RPBE//rev-vdW-DF2 predicts that the reaction Al(CH3)3* → Al(CH3)2* + CH3* on Al-terminated RuAl(100) precovered with 3.1 (Cp) per nm² (1.61 nm² cell) (remark: this method puts whole depositions too far uphill; an adsorbed state may be short-lived) has a reaction energy for separately adsorbed reactants and products of 0.65 eV.